* Sc2FePt (P4/mmm), (110) surface, 9.0 Å film: r²SCAN surface energy γ 1.33 J m⁻²